First-principles data

Calculations on Mg16S15Br (I-43m) with PBEsol yield a density of 2.14 g/cm³, an energy above competing phases of 120 meV/atom and a states at Fermi level of 0.11 per eV per atom.
Calculations on Sm2Ga3Ge (Pmm2) with r2SCAN+rVV10 yield a bulk modulus of 87 GPa.
With r2SCAN+rVV10, we obtain for In4Sb3Se (I-42m) a density of 5.44 g/cm³, an energy above competing phases of 103 meV/atom, a cohesive energy of 2.92 eV/atom and a states at Fermi level of 0.26 per eV per atom.
Calculations on Cs8Cu16V7MoSe32 (P1) with r2SCAN+rVV10 yield an energy of formation of -0.82 eV/atom.
With r2SCAN+rVV10, we obtain for the (010) surface of BaPbSi2O6 (Cmcm) a semilocal electron affinity of 0.34 eV and a semilocal ionisation energy of 4.75 eV.
With r2SCAN, we obtain for BaSi7P10 (P1) an electronic permittivity by r2SCAN of 10.01.
With RPBE, we obtain for the (100) surface of LaNiCuSn2 (P4/nmm) (slab: large) an adsorption energy of H by RPBE of -0.536 eV.
With r2SCAN, we obtain for LaZrSbO6 (P312) a density of 5.68 g/cm³, an energy above competing phases of 50 meV/atom and a cohesive energy of 6.14 eV/atom.